At the TPSS level, O5SbTa (space group Amm2) (remark: doubtful: it includes the strain energy of another functional's geometry) shows a ΔHf of -2.05 eV atom⁻¹.